Computed values

At the r2SCAN+rVV10//rev-vdW-DF2 level, the reaction Ru(CO)4* → Ru(CO)3* + CO* on Ru(0001) precovered with 9.8 H per nm² (1.02 nm² cell) (remark: the same calculation in rev-vdW-DF2 missed its lab check on clean surfaces' barriers; a ligand is bound by another atom than usual; it may split as it lands) shows an intrinsic activation energy of the surface step, from the adsorbed reactant of 0.20 eV. At the RPBE//rev-vdW-DF2 level, the reaction MoH2Cp2* → MoHCp2* + H* on Si-terminated tetragonal MoSi2(112) precovered with 4.8 CH3 per nm² (surface cell area 1.65 nm²) (remark: the surface itself rearranges; the layer rearranges into a higher form than its reference, and a lower one may exist; the reactant is unbound in this method, so this means little) shows an intrinsic activation energy of the surface step, from the adsorbed reactant of 2.60 eV.